Compound	System	Method	mag. moment on the Cl (atomic spheres, 9.27 fs) [Bohr magnetons]	mag. moment on the Cl (atomic spheres, 20.02 fs) [Bohr magnetons]	mag. moment on the Cl (atomic spheres, 32.65 fs) [Bohr magnetons]	mag. moment on the Cl (atomic spheres, 45.85 fs) [Bohr magnetons]	mag. moment on the Cl (atomic spheres, 63.45 fs) [Bohr magnetons]	mag. moment on the Cl (atomic spheres, 83.25 fs) [Bohr magnetons]
H-terminated Si(111) (one H per surface Si) after addition of 5.2 HCl per nm²	recoil ejection of Cl from the surface, kick along the outward normal to the Cl atom, which has 1 Cl-Si bond to the surface and is outermost, 1.15 nm² cell at 0 K, one trajectory after a recoil of 6.204 eV	r2SCAN molecular dynamics	0.00	0.00	0.00	0.00	0.44	0.49